Computed values

clean β-Si3N4(0001) surface, surface N atom (bonded to 2 Si, and to Ga of the adsorbate; 0.3 Å below the adsorbate-free surface's top heavy atom; one of 3 alike) beside reacted GaEt3 (split into C2H5Ga (on N) and 2 × C2H5 (on Si)), coverage 0.67 per nm²
functional: HSE06 ΔSCF on r²SCAN+rVV10 geometries
remark: its lab check passed, but had no case like this; the surface is metastable, as it has a lower form; other products may be lower
N 1s BE (vs. E_vac of the adsorbate-free surface, one-point calibration to experiment): 402.27 eV
ΔEB(N 1s) relative to the substrate line: -0.39 eV

hydrogen-terminated germanium (111) with one Ge-H bond per top-layer atom, etch step (*Ge)GeF3 + HF(g) + H2O(g) → *GeH + GeF4(g) + H2O(g) (HF breaking the last Ge-Ge back bond, with H2O as the proton's relay; once the site has reacted with 2 HF), 1.25 nm² cell
functional: rev-vdW-DF2//r²SCAN+rVV10
remark: r2SCAN+rVV10 missed its lab check on barriers; a barrierless path may exist; a lower path may exist; may include the relief of strain in an etched pit; other bonds change too
ΔE‡_rev (adsorbed products → TS): 0.65 eV

4H-SiC in P6_3mc, complex of a germanium-on-silicon substitution and a vacant carbon site, on the hexagonal site of Si and the quasi-cubic site of C, net spin 0 μB at charge +2 and 1 μB at charge +1
functional: HISS
total mass-weighted distortion ΔQ (+2/+1): 1.91 amu^½ Å
max. atomic displacement, +2/+1: 0.19 Å

gaseous Mo((CH3)3CN)2(N(CH3)2)I
functional: ωB97X-D3(BJ)
magnitude of the dipole moment: 4.30 D

periodic (110) heterostructure of alternating BaTiO3 and BaSnO3 perovskite layers, 2 and 2 cation planes in turn, stress-free, space group Pma2
functional: PBEsol
remark: not checked against measurements
frequency of the lowest optical mode at Γ in the 40-atom cell without LO-TO splitting: 76 cm-1
highest long-wavelength optical phonon frequency (40-atom cell, no longitudinal-transverse splitting): 761 cm-1

gas-phase dissociative electron attachment e⁻ + NbF5(NCMe) → NbF4(NCMe)⁻ (rearranged) + F, NCMe: acetonitrile
functional: B2GP-PLYP-D3(BJ)//ωB97X-D3(BJ)
remark: not checked against measurements
reaction threshold energy from thermochemistry at 0 K: 3.10 eV

parallel-plate capacitor of wurtzite-type Al0.67Sc0.33N(0001) with both Pt(111) plates grounded, 8 cation planes thick, ordered alloy with zigzag chains of the rarer cation, fcc Pt strained to fit the film, abrupt single-domain model, with Nb in place of the metal of the electrode's first plane at its top interface, polarized away from the top interface, planes counted from the interface that the polarization points away from
functional: r²SCAN+rVV10
remark: not checked against measurements; an electrode reconstructed
layer-projected DOS at the Fermi energy, cation layer 7: 0.0088 per eV per cation
layer-projected DOS at the Fermi energy, cation layer 8: 0.017 per eV per cation

the reaction SiHCl3* → SiHCl2* + Cl* on Si-terminated TaSi2(10-12) precovered with 6.5 I per nm², 1.53 nm² cell
functional: RPBE//rev-vdW-DF2
remark: the surface itself rearranges; an adsorbed state may be short-lived; the layer rearranges into a higher form than its reference, and a lower one may exist; the search may have missed a lower arrangement of the layer; the reactant is unbound in this method, so this means little
intrinsic activation energy of the surface step, from the adsorbed reactant: 3.85 eV

monoclinic HfO2 in P2_1/c, complex of an indium-on-hafnium substitution and a titanium-on-hafnium substitution, charge 0, spin 1/2, about C1 symmetry, nucleus: Ti with 7 O at 1.89 to 2.27 Å, part of the defect, 2.05 Å from the atom with the most spin
functional: HSE06
remark: not checked against measurements; a lower, rearranged state exists
e²qQ/h of ⁴⁷Ti: 11.6 MHz
ηQ: 0.64

otherwise H-terminated Si(001)-2×1, band of the Si-Si stretch of SiH3 bonded to Si (mixed with the motion of the slab's own bonds; one mode per cell) at the reacting site after the step SiH3Cl(g) → SiH3* + Cl* (at the two atoms of one dimer (bare Si and bare Si)), 2.4 nm² cell
functional: rev-vdW-DF2
remark: the product may have lower forms
ν̃_harm: 460 cm-1

the aqueous equilibrium [TeO(C2H3O2)(OH)4]⁻ + C2H4O2 ⇌ [TeO(C2H3O2)2(OH)3]⁻ + H2O, ligand, in any protonation state: acetate
functional: ωB97M-V/SMD//B3LYP-D4 with 12 explicit outer waters
remark: not checked against measurements, and ωB97M-V/SMD's mean absolute error on binding constants is 2.5 log units
log K value for the reaction at 25 °C: -4.4
standard Gibbs free energy of reaction at 25 °C: 25.1 kJ/mol

gas-phase dissociative ionization e⁻ + SbH2(NHtBu) → SbH(NHtBu)⁺ + H + 2 e⁻
functional: B2GP-PLYP-D3(BJ)//ωB97X-D3(BJ)
remark: not checked against measurements
reaction threshold energy from thermochemistry at 0 K: 9.16 eV

NbC in Fm-3m, platinum-on-niobium substitution
functional: PBEsol on r²SCAN geometries
remark: not checked against measurements; the ideal crystal is unstable in this method
solution energy of Pt relative to bulk Pt and bulk Nb: 5.02 eV

SiCl2N(C(CH3)(NCH(CH3)2))(CH(CH3)2) adsorbed on Ni/Si-terminated NiSi(010) (axes b < a < c)
functional: rev-vdW-DF2
d(N–Si) in the adsorbate: 1.81 Å
length of the longest Si-Cl bond within the adsorbed species: 2.13 Å

cubic Y2O3 in Ia-3, N on O's site next to Si on Y's site, charge +2, C1 symmetry, local vibrational mode: the highest of 5, shared by the defect's Si and N
functional: HSE06 at r²SCAN's lattice
remark: its lab check passed, but had no case like this
ν_harm: 889 cm-1

orthorhombic Hf0.5Zr0.5O2(100) on amorphous SiO2, O vacancy with added Cl (charge -1; 0.1 Å into the amorphous SiO2 from the interface; nearest its centre are Cl at 0.0 Å, Hf at 2.5 Å and Zr at 2.5 Å) in a stack
functional: PBEsol on HSE06 geometries
remark: atoms' shifts narrowly missed their lab check; one small model of the interface; the alloy is an ordered stand-in; includes a wider rearrangement of the stack; atoms move off their sites
defect-induced chemical shift of the oxygen 1s binding energy (initial state, one atom, lower-valued of 2 environments at 3.0 Å from the defect centre): -0.30 eV
defect-induced ΔEB(O 1s) (initial state, one atom 3.0 Å from the defect center, higher of 2 distinct values there): -0.23 eV
defect-induced chemical shift of the oxygen 1s binding energy (initial state, one atom, lower-valued of 2 environments at 3.2 Å from the defect centre): -0.38 eV
defect-induced ΔEB(O 1s) (initial state, one atom 3.2 Å from the defect center, higher of 2 distinct values there): -0.14 eV
defect-induced chemical shift of the silicon 2p binding energy (initial state, one atom, lower-valued of 2 environments at 3.3 Å from the defect centre): -0.54 eV
defect-induced ΔEB(Si 2p) (initial state, one atom 3.3 Å from the defect center, higher of 2 distinct values there): -0.27 eV

wurtzite ZnO in P6_3mc, complex of a silver-on-zinc substitution and a vacant oxygen site, net spin 1 μB at charge +2 and 0 μB at charge +1
functional: HISS + one-dimensional multiphonon theory with HSE06 coupling
remark: such values missed their lab check badly, and real capture can be far faster
direct NMP hole capture cross section, 300 K, charge state +1: 1.6e-18 cm²

C in Fd-3m, substitutional zirconium impurity, net spin 0 μB at charge 0 and 1 μB at charge -1
functional: DD-r²SCAN
remark: such barriers missed their lab check, and real ones can be far lower
classical barrier for electron capture at charge state 0 (configuration-coordinate diagram): 0.00 eV

MgZn3Se4 in P-43m, I on Se's site, an ordered alloy
functional: DD-RSH-CAM + a hydrogenic model with r²SCAN's band mass
remark: this method missed its lab check
(1+/0) thermodynamic transition level above the valence band edge: 3.34 eV
(1+/0) thermodynamic transition level below the conduction band edge: 0.03 eV

wurtzite GaN with Lu on 33.3% of the cation sites, (0001) film at +2% biaxial strain, one quasi-random Ga32Lu16N48 cell, lowest unconstrained path found for polarization reversal in 48 formula units
functional: HSE06 on r²SCAN+rVV10 geometries
calculated energy gap (at the transition state): 2.7 eV

TiCpCl3 adsorbed on Si-terminated C54-TiSi2(111) precovered with 8.8 Si per nm², 1.36 nm² cell
functional: rev-vdW-DF2
remark: this method missed its lab check on clean surfaces
adsorption energy E_ads (negative = bound): -0.59 eV
change in adsorption energy relative to the clean surface (positive = weaker binding): 0.01 eV

Sc diffusion along the (10-12)[1-210] symmetric tilt grain boundary in hcp Ru
functional: PBEsol
remark: the same calculation in r2SCAN missed its lab check
E_seg relative to the most stable bulk Ru site (negative = bound): -0.88 eV

Mo(CH2CHCHCH2)3 on O/Mo(110) at an O precoverage of 9.1 atoms/nm², 1.75 nm² cell
functional: r²SCAN+rVV10//rev-vdW-DF2
remark: the same calculation in rev-vdW-DF2 missed its lab check on clean surfaces; an adsorbed state may be short-lived
change in adsorption energy relative to the clean surface (positive = weaker binding): 4.27 eV

TaN in Fm-3m, free-standing (100) slab, 1.32 nm thick,, 6 atomic layers
functional: RPBE on rescaled r²SCAN geometries
remark: not checked against measurements
formation energy per atom relative to the parent bulk crystal at 0 K: 0.044 eV per atom
effective surface energy γ_eff at 0 K (excess energy per nominal area): 0.43 J m-2